First-principles data

When B2 Pd13 (#2) is calculated with DFT-r2SCAN, the bulk elastic modulus is 173 GPa.

When L12 PaIr3 is calculated with r²SCAN+rVV10, the magnetic moment is 0.00 μB/atom.

When Pd5 Sb3 Sr1 (#63) is calculated with DFT-r2SCAN, the mass per unit volume is 8.55 g/cm³, the energy relative to competing phases is 17 meV atom⁻¹, the cohesive energy Ec is 3.97 eV/atom and the total density of states (TDOS) at EF is 0.40 per eV per atom.

We ran DFT-r2SCAN on Al2 As2 Mg1 (#166) and found that its atomic volume is 21.4 Å^3/atom.

We ran DFT (LDA) on the (11-26) surface of Na6PdSn2 (R-3m) and found that its WF is 2.80 eV.

We ran band alignment in G0W0 (on r²SCAN's bands) on Bi1 Cs1 Hg1 Te3(010) (#63) (remark: about 1.3 eV more on a face of like energy) and found that its min(HER margin, OER margin) at pH = 7 (G0W0, lowest-energy facet) is -1.47 eV.

When Ni2 Zn11 (#217) is calculated with DFT-PBEsol, the bulk elastic modulus is 120 GPa.

When Al1 As1 S3 (#12) is calculated with optB86b-vdW, the magnetic moment is 0.00 μB/atom.

We ran r²SCAN+rVV10 on In2GeTe (I-42d) and found that its magnetic moment is 0.00 μB/atom.

When a H interstitial (H_i) in Cs2 Mg3 P4 Sn1 (#8) is calculated with r²SCAN, against HSE06's band edges, the formation energy of H_i⁺ at the VBM is 0.09 eV.

We ran HSEsol on LiTlZn14Ti16O48 (R3) and found that its heat of formation is -2.57 eV/atom.

When Ba1 Cs1 I3 (#62) is calculated with derived from HSE06, and from the study of self-trapping (r²SCAN+rVV10, with the carrier's self-interaction removed), with any spin-orbit correction, the theoretical bandgap with any SOC correction, minus the depth of the hole polaron level is 2.73 eV.

When As incorporated on the Se sublattice (As_Se) in ordered BeTe0.75Se0.25 (#115) is calculated with r²SCAN, against HSE06's band edges, the acceptor charge transition level referenced to the VBM is 0.20 eV and the deepest defect level measured from the nearest band edge is 0.20 eV.

We ran r²SCAN+U+rVV10 on Ca6 Mo1 O8 (#225) and found that its mass per unit volume is 3.66 g/cm³ and its energy relative to competing phases is 18 meV atom⁻¹.

When a neutral Ag vacancy defect (Vac_Ag) in tetragonal AgInSe2 is calculated with r²SCAN+rVV10, the vacancy-induced change in total magnetic moment is 0.00 Bohr magnetons.

When As23 Ir8 S1(010) (#6) is calculated with DFT-r2SCAN, the surface energy per unit area is 1.07 J/m2.